KIn(SO4)2 (C2/m) was studied in DFT (r2SCAN), where its density-of-states mass of conduction electrons equals 0.81 m₀, its conduction-band effective DOS at 300 K equals 1.8e+19 per cm³, its splitting between the lowest and second-lowest conduction bands equals 2.67 eV, its effective mass (holes) equals 3.9 m₀, its valence band DOS mass equals 4.4 m₀ and its effective density of states at the valence band edge at 300 K equals 2.3e+20 per cm³. HgKF$_4$ (I4/mcm, no. 140) was studied in DFT (r2SCAN), where its density-of-states mass of conduction electrons equals 37 m₀, its conduction-band effective DOS at 300 K equals 5.6e+21 per cm³, its separation between the lowest conduction band and the next one of the same spin equals 0.00 eV, its valence band DOS mass equals 29 m₀, its effective density of states at the valence band edge at 300 K equals 3.8e+21 per cm³ and its energy offset ΔE to the next same-spin valence band equals 0.00 eV. Mo$_2$YTlO$_8$ (P$\bar{3}$m1, no. 164) was studied in DFT (r2SCAN), where its density-of-states mass of conduction electrons equals 4.7 m₀, its conduction-band effective DOS at 300 K equals 2.6e+20 per cm³, its splitting between the lowest and second-lowest conduction bands equals 0.00 eV, its effective mass (holes) equals 1.9 m₀, its valence band DOS mass equals 2.2 m₀ and its effective density of states at the valence band edge at 300 K equals 8.4e+19 per cm³. Within DFT (r2SCAN), Tb$_4$N$_2$Se$_3$ (C2/m, no. 12) is found to have a density-of-states mass of conduction electrons of 1.8 m₀, a conduction-band effective DOS at 300 K of 5.9e+19 per cm³, a splitting between the lowest and second-lowest conduction bands of 1.03 eV, an effective mass (holes) of 0.76 m₀, a valence band DOS mass of 1.0 m₀ and an effective density of states at the valence band edge at 300 K of 2.7e+19 per cm³. Within DFT (r2SCAN), Ta$_2$Li$_{16}$ON$_8$ (R$\bar{3}$, no. 148) is found to have a density-of-states mass of conduction electrons of 1.8 m₀, a conduction-band effective DOS at 300 K of 6e+19 per cm³, a splitting between the lowest and second-lowest conduction bands of 0.54 eV, an effective mass (holes) of 4.8 m₀, a valence band DOS mass of 12 m₀ and an effective density of states at the valence band edge at 300 K of 1e+21 per cm³. WBaF$_6$ (C2/m, no. 12) was studied in r2SCAN+U, where its density-of-states mass of conduction electrons equals 21 m₀, its conduction-band effective DOS at 300 K equals 2.5e+21 per cm³, its separation between the lowest conduction band and the next one of the same spin equals 1.96 eV, its separation between E$_c$↑ and E$_c$↓ equals 1.01 eV, its effective mass (holes) equals 12 m₀ and its valence band DOS mass equals 6.3 m₀. Within r2SCAN+rVV10, In2CrGeSe6 (C2/c) is found to have a density-of-states mass of conduction electrons of 1.9 m₀, a conduction-band effective DOS at 300 K of 6.6e+19 per cm³, a separation between the lowest conduction band and the next one of the same spin of 0.12 eV, an effective mass (holes) of 2.1 m₀, a valence band DOS mass of 2.5 m₀ and an effective density of states at the valence band edge at 300 K of 9.9e+19 per cm³. C$_{16}$H$_{10}$FNOS (P$\bar{1}$, no. 2) was studied in r2SCAN+rVV10, where its density-of-states mass of conduction electrons equals 5.0 m₀, its conduction-band effective DOS at 300 K equals 2.8e+20 per cm³, its splitting between the lowest and second-lowest conduction bands equals 0.26 eV, its effective mass (holes) equals 5.2 m₀, its valence band DOS mass equals 4.9 m₀ and its effective density of states at the valence band edge at 300 K equals 2.7e+20 per cm³. Within DFT (r2SCAN), ZrAg$_2$F$_6$ (P4$_2$/mnm, no. 136) is found to have a density-of-states mass of conduction electrons of 0.63 m₀, a conduction-band effective DOS at 300 K of 1.2e+19 per cm³, a splitting between the lowest and second-lowest conduction bands of 1.01 eV, an effective mass (holes) of 9.8 m₀, a valence band DOS mass of 7.8 m₀ and an effective density of states at the valence band edge at 300 K of 5.5e+20 per cm³. Pu$_2$CrRb$_3$Se$_6$ (C2/m, no. 12) was studied in r2SCAN+rVV10, where its density-of-states mass of conduction electrons equals 3.8 m₀, its conduction-band effective DOS at 300 K equals 1.9e+20 per cm³, its separation between the lowest conduction band and the next one of the same spin equals 0.00 eV, its separation between E$_c$↑ and E$_c$↓ equals 1.04 eV, its effective mass (holes) equals 0.76 m₀ and its valence band DOS mass equals 0.74 m₀. Within r2SCAN+U, Rb2KCrF6 (I4/m) is found to have a density-of-states mass of conduction electrons of 4.1 m₀, a conduction-band effective DOS at 300 K of 2.1e+20 per cm³, a separation between the lowest conduction band and the next one of the same spin of 0.00 eV, a separation between E$_c$↑ and E$_c$↓ of 0.86 eV, a valence band DOS mass of 21 m₀ and an effective density of states at the valence band edge at 300 K of 2.4e+21 per cm³. Ac$_2$O$_2$CN$_2$ (P$\bar{3}$m1, no. 164) was studied in DFT (r2SCAN), where its density-of-states mass of conduction electrons equals 0.55 m₀, its conduction-band effective DOS at 300 K equals 1e+19 per cm³, its splitting between the lowest and second-lowest conduction bands equals 1.02 eV, its effective mass (holes) equals 1.8 m₀, its valence band DOS mass equals 12 m₀ and its effective density of states at the valence band edge at 300 K equals 1e+21 per cm³. Within DFT (r2SCAN), PdKCsH$_4$ (I$\bar{4}$m2, no. 119) is found to have a density-of-states mass of conduction electrons of 1.3 m₀, a conduction-band effective DOS at 300 K of 3.6e+19 per cm³, a splitting between the lowest and second-lowest conduction bands of 1.06 eV, an effective mass (holes) of 10 m₀, a valence band DOS mass of 17 m₀ and an effective density of states at the valence band edge at 300 K of 1.8e+21 per cm³. Cs3Bi2F9 (P321) was studied in DFT (r2SCAN), where its density-of-states mass of conduction electrons equals 6.8 m₀, its conduction-band effective DOS at 300 K equals 4.5e+20 per cm³, its splitting between the lowest and second-lowest conduction bands equals 0.01 eV, its effective mass (holes) equals 1.5 m₀, its valence band DOS mass equals 1.7 m₀ and its effective density of states at the valence band edge at 300 K equals 5.6e+19 per cm³. Cs2RbScF6 (Fm-3m) was studied in DFT (r2SCAN), where its density-of-states mass of conduction electrons equals 0.48 m₀, its conduction-band effective DOS at 300 K equals 8.2e+18 per cm³, its splitting between the lowest and second-lowest conduction bands equals 0.25 eV, its effective mass (holes) equals 21 m₀, its valence band DOS mass equals 39 m₀ and its effective density of states at the valence band edge at 300 K equals 6.1e+21 per cm³. ScBi$_2$YO$_6$ (R3, no. 146) was studied in DFT (r2SCAN), where its density-of-states mass of conduction electrons equals 1.7 m₀, its conduction-band effective DOS at 300 K equals 5.3e+19 per cm³, its splitting between the lowest and second-lowest conduction bands equals 0.70 eV, its effective mass (holes) equals 4.8 m₀, its valence band DOS mass equals 5.6 m₀ and its effective density of states at the valence band edge at 300 K equals 3.3e+20 per cm³. C$_{16}$H$_{16}$N$_2$O$_3$S (P$\bar{1}$, no. 2) was studied in r2SCAN+rVV10, where its density-of-states mass of conduction electrons equals 10 m₀, its conduction-band effective DOS at 300 K equals 8.1e+20 per cm³, its splitting between the lowest and second-lowest conduction bands equals 0.06 eV, its effective mass (holes) equals 15 m₀, its valence band DOS mass equals 9.3 m₀ and its effective density of states at the valence band edge at 300 K equals 7.1e+20 per cm³. PdC$_4$N$_2$H$_6$Br$_2$ (P2$_1$/c, no. 14) was studied in r2SCAN+rVV10, where its density-of-states mass of conduction electrons equals 19 m₀, its conduction-band effective DOS at 300 K equals 2.1e+21 per cm³, its splitting between the lowest and second-lowest conduction bands equals 0.00 eV, its effective mass (holes) equals 16 m₀, its valence band DOS mass equals 16 m₀ and its effective density of states at the valence band edge at 300 K equals 1.6e+21 per cm³. Na6PtF12 (P-1) was studied in DFT (r2SCAN), where its density-of-states mass of conduction electrons equals 17 m₀, its conduction-band effective DOS at 300 K equals 1.8e+21 per cm³, its separation between the lowest conduction band and the next one of the same spin equals 0.30 eV, its effective mass (holes) equals 33 m₀, its valence band DOS mass equals 19 m₀ and its effective density of states at the valence band edge at 300 K equals 2e+21 per cm³. Within DFT (r2SCAN), Zn$_3$V$_2$O$_{18}$P$_4$ (Fmm2, no. 42) is found to have a density-of-states mass of conduction electrons of 4.4 m₀, a conduction-band effective DOS at 300 K of 2.3e+20 per cm³, a splitting between the lowest and second-lowest conduction bands of 0.19 eV, an effective mass (holes) of 13 m₀, a valence band DOS mass of 8.7 m₀ and an effective density of states at the valence band edge at 300 K of 6.4e+20 per cm³. Within DFT (r2SCAN), Ruddlesden-Popper SrLa2Al2O7 (I4/mmm) is found to have a density-of-states mass of conduction electrons of 0.96 m₀, a conduction-band effective DOS at 300 K of 2.4e+19 per cm³, a splitting between the lowest and second-lowest conduction bands of 1.62 eV, an effective mass (holes) of 1.8 m₀, a valence band DOS mass of 3.6 m₀ and an effective density of states at the valence band edge at 300 K of 1.7e+20 per cm³. K3ZnCl5 (I4/mcm) was studied in r2SCAN+rVV10, where its density-of-states mass of conduction electrons equals 0.47 m₀, its conduction-band effective DOS at 300 K equals 8.2e+18 per cm³, its splitting between the lowest and second-lowest conduction bands equals 1.38 eV, its effective mass (holes) equals 5.1 m₀, its valence band DOS mass equals 3.9 m₀ and its effective density of states at the valence band edge at 300 K equals 1.9e+20 per cm³. Within r2SCAN+rVV10, AcNd$_2$Tl$_3$Te$_6$ (C2/m, no. 12) is found to have a density-of-states mass of conduction electrons of 1.6 m₀, a conduction-band effective DOS at 300 K of 4.9e+19 per cm³, a splitting between the lowest and second-lowest conduction bands of 0.13 eV, an effective mass (holes) of 0.25 m₀, a valence band DOS mass of 0.24 m₀ and an effective density of states at the valence band edge at 300 K of 3e+18 per cm³. C$_{12}$H$_{14}$AgF$_6$N$_6$P (C2/c, no. 15) was studied in r2SCAN+rVV10, where its density-of-states mass of conduction electrons equals 9.0 m₀, its conduction-band effective DOS at 300 K equals 6.7e+20 per cm³, its splitting between the lowest and second-lowest conduction bands equals 0.00 eV, its effective mass (holes) equals 5.3 m₀, its valence band DOS mass equals 6.8 m₀ and its effective density of states at the valence band edge at 300 K equals 4.5e+20 per cm³.